Calculated properties

Calculations on NaSr3Be3(BO3)3F4 (R3m) with HSE06 yield a calculated lowest direct bandgap of 6.80 eV and a calculated band gap in the presence of spin-orbit coupling of 6.77 eV. With r2SCAN, we obtain for Ga5Al3GeO14 (Cm, no. 8) a calculated lowest direct bandgap of 3.68 eV.